formula	symmetry	case	theory	remark	result
Ti₂AlN	P6₃/mmc, #194	Mg interstitial	RPBE on r2SCAN geometries	not checked against measurements; it pushes an atom of Al off its site	dissolution energy of Mg, referenced to bulk Mg 3.16 eV
thermal ALD of Ni on Ni(111) from Ni(tmeda)Cl2, then O3, then H2	-	doses: 10 Pa for 2 s then 100 Pa for 10 s then 100 Pa for 10 s, with 5 s purges, tmeda: tetramethylethylenediamine	a mean-field microkinetic model on r2SCAN+rVV10//rev-vdW-DF2 (worse than guessing on published processes)	this model missed its lab check; the model has no sink for the precursor's carbon, so any that stays limits growth; no sign that the precursor is stable; the precursor may be bound too weakly, as this method favours another spin	ALD window upper limit (scan range 50–400 °C) 400 °C